Calculated properties

Formula  Space group  Functional  Remark  Total energy per atom referenced to the wurtzite (B4) structure [meV/atom]
15R-zinc(II) sulfide  R3m  DFT-LDA  doubtful: it includes the strain energy of another functional's geometry  -2.34
zinc-blende GaAs  F-43m  DFT (PBE)  doubtful: it includes the strain energy of another functional's geometry  -12.92
aluminium nitride  F-43m  DFT (PBEsol)  doubtful: it includes the strain energy of another functional's geometry  22.36
zinc-blende boron monophosphide  F-43m  DFT (PBEsol)  -  -9.41
zinc-blende GaN  F-43m  Stillinger-Weber (force field)  -  0.00
c-boron nitride  -  non-SCC DFTB (tight binding)  -  -18.24
rock-salt tantalum(III) nitride  -  PET-MAD-S 1.6 (machine-learned potential)  -  -52.64
indium mononitride  P-6m2  PET-MAD-S 1.6 (machine-learned potential)  -  541.6
rock-salt ZnO  Fm-3m  RPBE  -  174.6
NaCl-type magnesium telluride  -  PET-OMat-S (machine-learned potential)  -  65.00
zinc-blende tungsten mononitride  -  PET-OMat-S (machine-learned potential)  -  266.2
zinc-blende niobium(III) nitride  F-43m  DFT (PBEsol)  doubtful: it includes the strain energy of another functional's geometry  45.96
aluminum monophosphide  P-6m2  RPBE  doubtful: it includes the strain energy of another functional's geometry  515.1
magnesium monoxide  P42/mnm  DFT (PBEsol)  -  26.42
cadmium(II) telluride  P3m1  RPBE+D3  doubtful: it includes the strain energy of another functional's geometry  273.2
CdS  P-6m2  LDA (VWN)  doubtful: it includes the strain energy of another functional's geometry  291.5